Within GGA-PBEsol, Sr2Ta2O7 in C2/m is found to have a bulk modulus of 89 GPa.
LuAl2N3 in Imm2 was studied in HSEsol, where its bulk modulus equals 180 GPa.
Within N12, HfTa2Mo in P4/mmm is found to have a bulk modulus of 182 GPa.
Within GGA-PBEsol, Ca2HfTiSb4 in P2/m is found to have a bulk modulus of 60 GPa.
Within GGA-PBEsol, rhombohedral barium indium tin oxide BaIn2SnO6 in R3 is found to have a bulk modulus of 132 GPa.
PdPtAuCu2 in Cm was studied in PET-OMat-S (machine-learned potential), where its bulk modulus equals 162 GPa.
tetragonal Ti4WCu3 intermetallic in P4/mmm was studied in r²SCAN, where its bulk modulus equals 147 GPa.
orthorhombic lead bismuth indium sulfide Pb2BiInS5 in Cmc2_1 was studied in GGA-PBEsol, where its bulk modulus equals 44 GPa.
orthorhombic ordered Na2CuP0.5Sb0.5 in Amm2 was studied in PET-OMat-S (machine-learned potential), where its bulk modulus equals 29 GPa.
cubic nickel platinum nitride Ni3PtN in Pm-3m was studied in GGA-PBEsol, where its bulk modulus equals 261 GPa.
Within SevenNet-0 (machine-learned potential), rhombohedral potassium rubidium zinc arsenide K3RbZnAs2 in R3m is found to have a bulk modulus of 14 GPa.
Within MACE-MPA-0+D3(BJ) (machine-learned potential), LiBiOSe in P4/nmm is found to have a bulk modulus of 72 GPa.